First-principles data

Crystal	Symmetry	System	Method	Calculated smallest direct gap [eV]	experimental value
GaBNP	P3m1	at 2 GPa	MN12-SX	1.306	-
rhombohedral AlBP2	R3m	+1.2% shear, axes [1-100] and [0001]	DFT (LDA)	1.545	-
trigonal Mg2CdZn3Te6	P3m1	+0.8% (0001) biaxial strain	ωB97X	6.161	-
rhombohedral BaSr2Tl3Sn3H3	R3	-	DFT-HSE06	0.194	-
cubic magnesium telluride (MgTe)	F-43m	(111)-plane biaxial strain: -3%, cell clamped out of plane	DFT-HSE06	3.451	unstrained MgTe (zincblende, F-43m): band gap 3.4 eV (direct, low temperature)
rhombohedral BSiSbN4	R3	-	DFT-HSE06	4.281	-
YHTeSe	Pm	-	M08-SO	4.107	-
orthorhombic MgZn3Se3Te	Amm2	-3% (001) biaxial strain	DFT-HSE06	2.087	-